DFT results

crystal	space group	functional	remark	hole effective mass (harmonic mean over directions) [m₀]
CuLuO2	R-3m, no. 166	BLYP	doubtful	1.249